First-principles data

When hexagonal arsenic(II) sulfide [P63/mmc, #194] is calculated with HSE06+D3(BJ) (remark: doubtful: it includes the strain energy of another functional's geometry), the structural energy difference relative to the C2/c form is 500.6 meV per atom.